A C atom (in C2H6Al; bonded to 3 H and Al) of reacted AlMe3 (split into C2H6Al (on Ni and Si) and CH3 (on Si)) on NiSi(010) (clean surface, Pnma indexing, b = shortest axis) (surface concentration Γ = 0.89 nm⁻²) was studied in r2SCAN on r2SCAN+rVV10 geometries (remark: the thin slab distorts; the surface is metastable, as it has a lower form; other products may be lower), where its ground-state partial charge on C from Bader analysis equals -0.74 e, its Bader charge on C in the core-hole state, including the charge of the hole equals -1.35 e and its number of electrons gained by the adsorbate on core-hole formation from Bader analysis, which overestimates the charge transfer equals 0.49. Within r2SCAN on r2SCAN+rVV10 geometries, a C atom (in C5HF6O2; bonded to O and 2 C; one of 2 alike) of reacted hexafluoroacetylacetone (enol) (split into C5HF6O2 (on Si) and H (on O)) on dehydrated amorphous SiO2 with strained, exposed Si sites and 1.4 free OH/nm² (surface concentration Γ = 0.69 nm⁻²) (remark: one small patch, and a learned potential made the glass; the surface is metastable, as it has a lower form; other products may be lower) is found to have a ground-state partial charge on C from Bader analysis of 1.10 e, a Bader charge on C in the core-hole state, including the charge of the hole of -0.03 e, a number of electrons gained by the adsorbate on core-hole formation from Bader analysis, which overestimates the charge transfer of 0.09 and a max–min spread in initial-state C 1s chemical shifts among like atoms of 0.28 eV.